At the DFT-PBEsol level, rhombohedral AlAs3Ga4Sb2 in R3m, No. 160 (-1.2% biaxial strain in the (10-10) plane) (remark: without LO-TO splitting) shows a highest-frequency Γ mode without LO–TO splitting of 363 cm^-1. According to r²SCAN+rVV10, WMo2Se2Te4 in P-6m2 (-3% biaxial strain in the (0001) plane) (remark: without LO-TO splitting) has a highest-frequency Γ mode without LO–TO splitting of 304 cm^-1.